LiSrCuSe2 [Pnma] was studied in HSE06, where its calculated least direct gap equals 2.36 eV.

Within PBEsol, Ca2H2S3 [R-3m] is found to have a calculated band gap of 2.69 eV.

The (111) face of ThPtSn [F-43m] was studied in r2SCAN+rVV10 (remark: may be polar), where its surface energy equals 1.70 J/m2.

F (CN = 4) neighboring Ti (Y2O3 host, Δμ(O) = −4.5 eV) was studied in VASP (PBEsol, Makov-Payne) (remark: Fermi level 2 eV below the conduction edge), where its formation energy equals -2.79 eV.

Within r2SCAN+rVV10, Lu4In2Se7 [Amm2] is found to have a calculated band gap of 0.81 eV.

TlBiBrCl5 [C2/m] was studied in vdW-DF3-opt2, where its density equals 4.77 g/cm³ and its energy above competing phases equals 77 meV/atom.

Within DD-r2SCANH with spin-orbit coupling, SrBr2·2H2O [C2/c] is found to have a calculated band gap of 7.10 eV.

Within r2SCAN, a He interstitial in ZrNiGa2 [I4mm] is found to have a binding energy of one added He atom of -3.03 eV, a volume that one added He atom takes up of 8.4 Å³ and a change of the cell's net moment with one He atom added of 0.00 μB.

Ge2OS [P-1] was studied in vdW-DF3-opt2, where its volume equals 19.2 Å³/atom.

Within r2SCAN+rVV10, TlInCl2 [Fm-3m] is found to have a net magnetic moment of 0.00 μB/atom.

The (10-10) face of V2AlC MAX phase was studied in r2SCAN+rVV10, where its surface energy equals 2.58 J/m2.

the anion-first Al3GaP4/GaP interface with GaP under +1.4% strain was studied in HSE06 with PBE spin-orbit shift and PBE potential alignment (remark: positive if it keeps its carrier in the second material), where its valence band offset equals 0.448 eV and its conduction band offset equals -0.288 eV.

Within r2SCAN+rVV10, the (210) surface of ThRhSb [F-43m] (remark: may be polar) is found to have a surface energy of 1.49 J/m2.

Ir3Pt/Ir(111) was studied in RPBE, where its lowest exchange energy with the second layer equals 0.74 eV, its height of OH above the scaling line equals 0.18 eV and its dissolution potential equals 1.16 V.

Within r2SCAN+rVV10, HgBe2F6 [C2/c] is found to have a holes' distance to the next band at their edge of 0.08 eV, an electrons' least distance to the next band, among the states near their edge of 1.20 eV, a holes' least distance to the next band, among the states near their edge of 0.00 eV, a distance from the electrons' edge to the other spin's of 0.00 eV and a distance from the holes' edge to the other spin's of 0.00 eV.

Within r2SCAN, KSrTaO4 [I4mm] is found to have a formation energy of -2.98 eV/atom.

CaMgSi [I4/mmm] was studied in r2SCAN, where its density equals 2.19 g/cm³, its cohesive energy equals 3.16 eV/atom and its states at Fermi level equals 0.759 per eV per atom.

Co2NiGa3 [R3m] was studied in r2SCAN, where its density equals 8.18 g/cm³, its energy above competing phases equals 39 meV/atom, its cohesive energy equals 4.00 eV/atom and its states at Fermi level equals 0.33 per eV per atom.

LuRh6SiP3 [P-6m2] was studied in r2SCAN, where its calculated band gap equals 0.00 eV.

Within r2SCAN, PrMgSn [Pnma] is found to have a density of 5.72 g/cm³, an energy above competing phases of 21 meV/atom and a states at Fermi level of 0.45 per eV per atom.

Within r2SCAN, Th3PoO8 [Pm-3m] is found to have a density of 9.95 g/cm³, an energy above competing phases of 42 meV/atom and a cohesive energy of 6.94 eV/atom.

A neutral Si vacancy defect in Li2BeSiO4 [I-4] was studied in PBEsol, where its change of the net moment by a vacancy equals 0.00 μB.

Within r2SCAN, the (112) surface of ZrPd2 [I4/mmm] is found to have a surface energy of 1.73 J/m2.

Within r2SCAN, Ru2Ir2B3 [R3m] is found to have a net magnetic moment of 0.00 μB/atom.

Within r2SCAN, Ag2BiTaO6 [R3] is found to have a calculated band gap of 0.15 eV.

Within HSE06, BaZnOS [Cmcm] is found to have a calculated least direct gap of 3.69 eV.

Ba in Al18Ga18N36 was studied in HSE06 configuration-coordinate curves (equal parabolas), with PBE+U band edges corrected to HSE06, where its barrier to hole capture equals 0.646 eV.

When La2S3 (γ, Th3P4-defect structure, I-43d) is measured, the optical gap is 2.9 eV. Within HSE06, alpha-La2S3 is found to have a calculated least direct gap of 1.76 eV.

Within r2SCAN, CsBi2F7 [P21] (no spin) is found to have a density of 6.09 g/cm³ and a cohesive energy of 3.80 eV/atom.

CsCaHfF7 [Pbcm] was studied in r2SCAN, where its net magnetic moment equals 0.00 μB/atom.

Within r2SCAN, Cs3KF4 [Pm-3m] is found to have a density of 4.17 g/cm³, an energy above competing phases of 41 meV/atom and a cohesive energy of 3.63 eV/atom.

Within GW (G0W0 from r2SCAN), LiAlO2 [P63mc] is found to have a calculated band gap of 10.10 eV.